Within r2SCAN, RbCuF6 [R-3] (remark: doubtful: two programs disagree under PBEsol) is found to have a volume of 15 Å³/atom.